Compound  Space group  System  Method  Remark  Result
FeTaS4  Cmmm  -  DFT-PBE  -  mean density of states in a window of roughly ±0.4 eV centred on EF 0.637 states/eV per atom; highest spin moment of any atom 1.291 Bohr magnetons
trigonal NbSi₂C₃  #156  -2.4% equibiaxial strain in (112̄0)  MS2  -  mean density of states in a window of roughly ±0.4 eV centred on EF 0.269 states/eV per atom
tetragonal Al₉RuAgIr  #99  -  DFT (r2SCAN)  -  mean density of states in a window of roughly ±0.4 eV centred on EF 0.375 states/eV per atom
monoclinic Nb₅Ta₂N₇  #12  -  DFT-PBE  -  mean density of states in a window of roughly ±0.4 eV centred on EF 0.385 states/eV per atom
orthorhombic CrLaKO₄  #65  Amm2 ordering, 67% unlike pairs  DFT-PBE  -  mean density of states in a window of roughly ±0.4 eV centred on EF 0.364 states/eV per atom; spin polarization near EF 99.10 %; highest spin moment of any atom 1.839 Bohr magnetons; ΔE relative to the I4mm configuration -8.755 meV atom⁻¹
orthorhombic NbTa₂HfO₈  #44  -3% uniaxial strain parallel to [010]  rSCAN  -  mean density of states in a window of roughly ±0.4 eV centred on EF 0.303 states/eV per atom
rhombohedral WZr₂SiO₈  #160  -  r2SCAN+rVV10  doubtful: a missing or small moment may come from starting with too little spin, or none  mean density of states in a window of roughly ±0.4 eV centred on EF 0.350 states/eV per atom
Sb10Te3  R-3m  +3% biaxial strain in the (0001) plane, other dimensions held  DFT-PBE  -  mean density of states in a window of roughly ±0.4 eV centred on EF 0.185 states/eV per atom
monoclinic Hf₅ZrC₆  #12  same cell size and shape as ZrTa₅C₆  DFT (r2SCAN)  -  mean density of states in a window of roughly ±0.4 eV centred on EF 0.122 states/eV per atom
trigonal Sn₂Si₆C₇Ge  #156  ε_biax = +2.4% in the (0001) plane, all other strains zero  DFT (LDA)  -  mean density of states in a window of roughly ±0.4 eV centred on EF 0.093 states/eV per atom; direction-averaged in-plane stress σip (positive for tension) 8.522 GPa
In5Bi3  I4/mcm  -3% uniaxial strain along [110]  r2SCAN+SOC  -  mean density of states in a window of roughly ±0.4 eV centred on EF 0.427 states/eV per atom
monoclinic NiPtGe  #6  +0.8% equibiaxial strain in (010)  DFT-PBE  -  mean density of states in a window of roughly ±0.4 eV centred on EF 0.287 states/eV per atom; ΔE vs. the undeformed cell 0.248 meV atom⁻¹; direction-averaged in-plane stress σip (positive for tension) 0.266 GPa
orthorhombic Ga₅VTi  #26  ε_biax = +2% in the (010) plane, all other strains zero  TPSS  -  mean density of states in a window of roughly ±0.4 eV centred on EF 0.510 states/eV per atom
Co3Pt2Si10  I4/mmm  -  DFT (r2SCAN)  -  mean density of states in a window of roughly ±0.4 eV centred on EF 0.215 states/eV per atom
monoclinic ordered W₀.₂₅Mo₀.₇₅Se₀.₂₅Te₁.₇₅  #6  -  r2SCAN+rVV10  -  mean density of states in a window of roughly ±0.4 eV centred on EF 0.264 states/eV per atom
Ge2C  P3m1  -  DFT (LDA)  -  mean density of states in a window of roughly ±0.4 eV centred on EF 0.150 states/eV per atom
orthorhombic PtRuCo₂Si₈  #25  -  AM05  -  mean density of states in a window of roughly ±0.4 eV centred on EF 0.395 states/eV per atom
monoclinic ordered W₀.₇₅Mo₀.₂₅Si₂  #12  +1.5% uniaxial strain parallel to [010]  DFT-PBEsol  -  mean density of states in a window of roughly ±0.4 eV centred on EF 0.126 states/eV per atom; ΔE vs. the undeformed cell 3.585 meV atom⁻¹; σ (uniaxial, tension positive) 5.752 GPa
trigonal Sn₃Cu₅Ni₄  #156  -  DFT-PBEsol  -  mean density of states in a window of roughly ±0.4 eV centred on EF 0.436 states/eV per atom
hexagonal Y₅Si₃C  #193  +3.6% uniaxial strain parallel to [11̄00]  DFT (r2SCAN)  doubtful: the average over energy may be far from the value at the Fermi level itself, and can even change the other way  mean density of states in a window of roughly ±0.4 eV centred on EF 0.501 states/eV per atom
monoclinic Ti₂WNbO₈  #6  ε_biax = +3.6% in the (100) plane, all other strains zero  DFT-PBE  -  mean density of states in a window of roughly ±0.4 eV centred on EF 0.500 states/eV per atom
monoclinic PbGe₅  #12  +3% uniaxial strain parallel to [100]  LAK  -  mean density of states in a window of roughly ±0.4 eV centred on EF 0.173 states/eV per atom
TaNb3C4  Pmm2  +2.4% biaxial strain in the (100) plane  DFT-PBEsol  -  mean density of states in a window of roughly ±0.4 eV centred on EF 0.233 states/eV per atom; ΔE vs. the undeformed cell 26.87 meV atom⁻¹; direction-averaged in-plane stress σip (positive for tension) 15.19 GPa
trigonal PbSi₁₁  #156  -  DFT-PBEsol  doubtful  mean density of states in a window of roughly ±0.4 eV centred on EF 0.114 states/eV per atom